Computed values

PET-OMat-S (machine-learned potential) predicts that Mg3NbAu4 (P4/mmm, no. 123) (biaxially strained by -1% in the (001) plane) has a volume of 17.8 Å³ per atom.
r2SCAN gives Sr2CuSeO6 (I4/m, no. 87) (in the unit cell of Sr2CuTeO6) a net magnetic moment of 0.10 μB per atom.